First-principles data

clean (110) surface of tungsten, surface W atom (bonded to H and 10 W, and to Si of the adsorbate; level with the adsorbate-free surface's top heavy atom; one of 2 alike) beside intact adsorbed SiH2I2, adsorption density 0.88 nm⁻²
functional: r2SCAN ΔSCF on r2SCAN+rVV10 geometries
remark: its lab check passed, but had no case like this; at best metastable, as a reacted form is lower
W 4f7/2 core-level binding energy relative to E_F (calibrated against one experimental peak): 31.05 eV
binding energy offset of the tungsten 4f7/2 photoemission peak from the substrate's own peak: -0.34 eV
initial-state component of the W 4f7/2 binding energy shift with respect to the substrate line: -0.26 eV
final-state component of the W 4f7/2 CLS (referenced to the substrate line): -0.08 eV